Calculated properties

GeH4 adsorbed on the hydroxylated (010) surface of β-Ga2O3 bearing 5.8 terminal OH/nm² and 5.8 bridging OH/nm², coverage 0.73 per nm², intact by r2SCAN+rVV10 (remark: not checked against measurements) => adsorption energy (negative if bound) -0.35 eV
alpha-quartz SiO2, Ga_Si-K_i complex, charge +1, spin 1/2, about C1 symmetry, nucleus: Si with 4 O at 1.59 to 1.63 Å, 3.89 Å from the atom with the most spin by PBEsol on HSE06 geometries (remark: HSE06, which gave the structure, may spread the hole too far; the isotropic part lacks core polarization) => isotropic ²⁹Si hyperfine coupling a 4.04 MHz, axial ²⁹Si hyperfine coupling b (A∥ = a + 2b) -0.49 MHz
homogeneous gas-phase protolytic reaction between HfH2(CH3O)2 and H2 producing HfH3(CH3O) and CH3OH by ωB97X-D3(BJ) => Hf-O distance (reacting bond in the first reactant) 1.91 Å, Hf-O Mayer bond order (reacting bond in the first reactant) 1.07, Hirshfeld charge on the Hf in the first reactant 0.74 e, H-H distance (reacting bond in the second reactant) 0.76 Å, H-H Mayer bond order (reacting bond in the second reactant) 1.00
reaction Hf(NH2)CpCl3* → HfCp(NH)Cl3* + H* on Hf/N-terminated HfN(100) by r2SCAN+rVV10//rev-vdW-DF2 (remark: this method puts whole depositions too far uphill) => reaction energy (each species adsorbed separately) -0.97 eV